At the HSE06 ΔSCF level, an O atom (bonded to 1 Al at 1.88 Å, 1 Ga at 1.90 Å and 2 Zn at 2.01 to 2.06 Å; 0.2 Å into the amorphous Al2O3 from the interface) in a stack of non-crystalline Al2O3 layer over a non-crystalline InGaZn4O7 underlayer (remark: atoms' shifts narrowly missed their lab check; one small model of the interface; includes this model's interface dipole) shows an E_B − ⟨E_B⟩ for O 1s (average taken inside the amorphous InGaZn4O7) of 0.91 eV.

According to DLPNO-CCSD(T)/CBS//B3LYP-D4 plus ωB97M-V/SMD solvation, the aqueous cleavage of the Si-O bond of Si(OH)3-OSiH3 (a cluster model of SiO2) by HF2⁻ (2 further explicit waters, etchant at 1 mol/L, associative path) (remark: this method missed its lab check; the change with temperature is unreliable) has a log₁₀(k_TST/s⁻¹) per bond (80 °C, [etchant] = 1 M) of 4.7.